{"formula": "hexagonal W₉Ru₂PtC₈", "sg": "P-6m2", "xc": "r²SCAN", "ΔHf [eV per atom]": -0.1}
{"formula": "trigonal Ge₅As₂Te₈", "sg": "P-3m1", "xc": "r²SCAN+rVV10", "ΔHf [eV per atom]": 0.0}
{"formula": "monoclinic ordered K₀.₅Na₀.₅BTeO₅", "sg": "C2", "xc": "r²SCAN", "ΔHf [eV per atom]": -1.6}
{"formula": "cubic perovskite CsHgCl₃", "xc": "r²SCAN+rVV10", "ΔHf [eV per atom]": -1.5}